formula; space group; theory; enthalpy of formation [eV per atom]
monoclinic Sr₂CaSSe₂; C2/c; r²SCAN; -2.38